orthorhombic YGeSbO5 (space group Pbca, no. 61)
functional: r2SCAN
cell volume per atom: 13.8 Å³ per atom

orthorhombic Na2PuCdSb2 (space group Pmc21, no. 26)
functional: r2SCAN+rVV10
cell volume per atom: 27.5 Å³ per atom

cubic Ra2MnNpO6 (space group Fm-3m, no. 225)
functional: r2SCAN+U
cell volume per atom: 15.5 Å³ per atom

cubic CaLaAgAl (space group F-43m, no. 216)
functional: r2SCAN
cell volume per atom: 26.9 Å³ per atom

trigonal Hf4Sn2CN (space group P-3m1, no. 164)
functional: r2SCAN
cell volume per atom: 16.9 Å³ per atom

Y8CP3Se4 (space group R-3m)
functional: r2SCAN
cell volume per atom: 22.7 Å³ per atom

K2PdBr2Cl2 (space group Cmmm)
functional: r2SCAN+rVV10
cell volume per atom: 29.9 Å³ per atom

triclinic C26H24Cl6N2O2Pt (space group P-1, no. 2)
functional: r2SCAN+rVV10
cell volume per atom: 10.8 Å³ per atom

La3Ni2 (space group R-3c)
functional: r2SCAN
cell volume per atom: 27.2 Å³ per atom

orthorhombic ScRuH (space group Pmma, no. 51)
functional: r2SCAN
cell volume per atom: 11.9 Å³ per atom

tetragonal TaFe3Ni12 (space group P4/mmm, no. 123)
functional: r2SCAN
cell volume per atom: 11.2 Å³ per atom

tetragonal Rb3InBr4 (space group I4/mmm, no. 139)
functional: r2SCAN+rVV10
cell volume per atom: 38.8 Å³ per atom

tetragonal Ti3TaRh2 (space group P4/mmm, no. 123)
functional: r2SCAN
cell volume per atom: 15.6 Å³ per atom

hexagonal Sr2Au2BiSb (space group P-6m2, no. 187)
functional: r2SCAN+rVV10
cell volume per atom: 28.5 Å³ per atom

trigonal Hf3TiAs2P2 (space group P3m1, no. 156)
functional: r2SCAN
cell volume per atom: 18.1 Å³ per atom

tetragonal MgRhIn5 (space group P4/mmm, no. 123)
functional: r2SCAN
cell volume per atom: 22.5 Å³ per atom